First-principles data

CaHf7O15 (space group P1, no. 1) | r²SCAN with spin–orbit coupling | valence spin splitting 0.00 meV | conduction spin splitting 20 meV | conduction spin splitting coefficient α 0.12 eV Å
C2H7N4O5PZn (space group P21/c) | r²SCAN+rVV10 | field gradient Vzz (Zn) 3.75 ×10²¹ V/m² | field gradient's asymmetry (Zn) 0.51 | quadrupole coupling size (Zn) 11.1 MHz | highest NQR line (Zn) 3.18 MHz | field gradient Vzz (P) -2.97 ×10²¹ V/m² | field gradient's asymmetry (P) 0.99
Cs2U2W2O13 (space group P-1, no. 2) | r²SCAN | elastic constant (C11) 36.7 GPa | elastic constant (C12) 22.8 GPa | elastic constant (C13) 16.6 GPa | elastic constant (C22) 95.7 GPa | elastic constant (C23) 43.8 GPa | elastic constant (C33) 93.1 GPa
RbNaSb2O4 (space group C2) | r²SCAN | volume 20.4 Å³/atom
Ba2SiP2 (space group P21/c, no. 14) | r²SCAN+rVV10 | elastic constant (C11) 85.2 GPa | elastic constant (C12) 24.6 GPa | elastic constant (C13) 17.7 GPa | elastic constant (C22) 77.8 GPa | elastic constant (C23) 23.9 GPa | elastic constant (C33) 97.2 GPa
Sc2GeI2 (space group R-3m, no. 166) | HSE06 | calculated least direct gap 1.18 eV | calculated band gap with spin-orbit coupling 0.26 eV | calculated least direct gap with spin-orbit coupling 1.17 eV
Ag4AsSe5 (space group I4, no. 79) | r²SCAN | interband ε2 (0.5 eV) 106 | interband ε2 (0.75 eV) 37 | interband ε2 (1 eV) 16 | interband ε2 (1.25 eV) 8.5 | interband ε2 (1.5 eV) 6.3 | interband ε2 (2 eV) 5.3
KScPuCl6 (space group P-31c, no. 163) | r²SCAN+U | quadrupole coupling size (Sc) 4.29 MHz | highest NQR line (Sc) 0.909 MHz | field gradient Vzz (Cl) -4.40 ×10²¹ V/m² | field gradient's asymmetry (Cl) 0.90 | quadrupole coupling size (Cl) 8.69 MHz | highest NQR line (Cl) 4.89 MHz